Calculated properties

At the r2SCAN on r2SCAN+rVV10 geometries level, a surface Ir atom (bonded to 9 Ir, and to O of the adsorbate; 1.2 Å below the adsorbate-free surface's top heavy atom; one of 2 alike) beside intact adsorbed CF3COOH on Ir(111)-(2×2) with 0.25 ML of O in fcc sites (coverage 0.98 × 10¹⁴ cm⁻²) (remark: at best metastable, as a reacted form is lower; a bond of the surface opens) shows an initial-state Bader charge of Ir (no core hole) of 0.24 e, a QTAIM charge of Ir in the presence of the core hole, including the hole's charge of 0.06 e and a highest minus lowest initial-state Ir 4f7/2 core-level shift (CLS) among like atoms of 0.12 eV.